DFT results

## Al2GaInAsSb3 (Pm, monoclinic)
PBE results
remark: doubtful: it includes the strain energy of another functional's geometry
excess enthalpy over a mechanical mixture of Pm Ga$_{2}$Al$_{2}$AsSb$_{3}$ and Pm In$_{2}$Al$_{2}$AsSb$_{3}$: 6.764 meV atom⁻¹